First-principles data

Crystal  Theory  Remark  Activation energy from the adsorbed reactant [eV]
elementary step CH₃C(CH)CH₂* + * → CH₂C(CH)CH₂* + H* on Ru(101̄5)  optB88-vdW//rev-vdW-DF2  the same calculation in rev-vdW-DF2 missed its lab check  0.16
elementary step CH₂C(O)CHC(CH)O* + * → CH₂C(O)CHC(C)O* + H* on Mo(111)  r2SCAN+rVV10//rev-vdW-DF2  the same calculation in rev-vdW-DF2 missed its lab check  0.26